crystal	space group	method	result
orthorhombic InAlS3	Cmc21	r2SCAN+rVV10 shifted to the HSE06 gap	index of refraction for a-polarized light (589 nm) 2.50; nb(589 nm) 2.45; index of refraction along c at a wavelength of 589 nm 2.53
monoclinic BaAmF5	C2/c	r2SCAN shifted to the HSE06 gap	refractive index (589 nm, 34° from c) 1.56; nb(589 nm) 1.58; refractive index at 589 nm for light polarized at 37° to a 1.58
triclinic Cd2(PO4)(OH)	P-1	r2SCAN shifted to the HSE06 gap	refractive index (589 nm, 26° from c) 1.68; refractive index at 589 nm for light polarized at 19° to a 1.71; refractive index at 589 nm for light polarized at 27° to b 1.72
Sr6La2Al5Ta3O24	R-3m	r2SCAN shifted to the HSE06 gap	ordinary refractive index at 589 nm 2.02; index of refraction along c at a wavelength of 589 nm 2.03
triclinic CaMoON2	P1	r2SCAN shifted to the HSE06 gap	refractive index (589 nm, 55° from c) 3.09; refractive index at 589 nm for light polarized at 35° to b 3.26; refractive index at 589 nm for light polarized at 43° to a 3.57
K2Li2SiO4	P-1	r2SCAN shifted to the HSE06 gap	refractive index at 589 nm for light polarized at 28° to b 1.58; refractive index at 589 nm for light polarized at 15° to a 1.59; refractive index (589 nm, 22° from c) 1.60
Mg2NiNb2O8	C2/c	r2SCAN+U shifted to the HSE06 gap	nb(589 nm) 2.10; refractive index at 589 nm for light polarized at 32° to a 2.12; refractive index (589 nm, 31° from c) 2.16
rhombohedral K2PbMnBr6	R-3	r2SCAN+U+rVV10 shifted to the HSE06 gap	ordinary refractive index at 589 nm 2.02; index of refraction along c at a wavelength of 589 nm 1.97